Simulation summary

HfTi₂VO₈ (Pmmm) (-3% [001] uniaxial strain) was studied in CHGNet 0.3.0 (machine-learned potential), where its volume per atom equals 10.9 Å^3/atom. Within rSCAN, SnGe₃Se₄ (Pm) is found to have an electron band mass of 0.23 mₑ.